DFT results

| Formula | Space group | System | Functional | Eb for (V_{Ti}–Hᵢ)³⁻ formed from V_{Ti}⁴⁻ + Hᵢ⁺ (positive if bound) [eV] |
|---|---|---|---|---|
| anatase TiO₂ | I4₁/amd | V_{Ti}–Hᵢ center | HSE06 | 1.13 |